DFT results

According to PET-OMat-S (machine-learned potential), HfZrVS6 [Cm] (remark: doubtful: it includes the strain energy of another functional's geometry) has a ΔHf of -1.27 eV/atom. At the GGA-PBEsol level, a neutral As antisite on the P site in ordered In0.5Al0.5P0.5As0.5 [P-4m2] (pure-element reservoirs, 32-atom supercell) shows a formation energy E_f of 0.15 eV. At the r²SCAN+rVV10 level, a Si dopant on a Se site in stannite-type CZTSe (1 of 16 replaced) shows a ΔE_sub of 2.43 eV. According to r2SCAN meta-GGA, a S dopant on a N site in pyrite-type GeN2 [Pa-3] (1 of 16 replaced) has a length of lattice vector a of 4.807 Å, an average distance from the dopant atom to the nearest neighboring atom of 1.634 Å and a ΔV_atom/V_atom of 8.153 %. At the GGA-PBEsol level, the BaAgSbSe3 (010) surface [P21/m] (t_film = 4.2 Å) shows a valence band maximum below the vacuum level of 4.61 eV. At the rev-vdW-DF2 level, the tetraberyllium boride (100) surface [P4/nmm] (t_film = 6.7 Å) (remark: doubtful: it includes the strain energy of another functional's geometry) shows a surface energy per unit area of 2.25 J/m2. At the MVS level, a neutral Si vacancy defect (site 4 of 7) in SnSi13 [Imm2] (supercell size: 28 atoms) shows a calculated energy separation between the highest filled and lowest empty states of 0.000 eV. At the MACE-MPA-0 (machine-learned potential) level, the MgLa2Co2 (010) surface [Immm] (t_film = 5.7 Å) shows a surface energy per unit area of 0.78 J/m2. At the r2SCAN meta-GGA level, a neutral N vacancy defect (site 2 of 8) in ordered Sc0.375Ga0.125Al0.5N [Cm] (pure-element reservoirs, 32-atom supercell) shows a formation energy E_f of 4.62 eV. According to GGA-PBEsol, AuPd2InSn2 [P-3m1] has an incompressibility of 83 GPa. According to GGA-PBEsol, the (11-20) surface of TaCu2 [P6/mmm] (4.2 Å film) has a workfunction of 4.78 eV. According to GGA-PBEsol, a neutral Sn vacancy in Sn2Ge3 [I41] (30-atom cell, Sn-rich) has a formation energy E_f of 1.90 eV.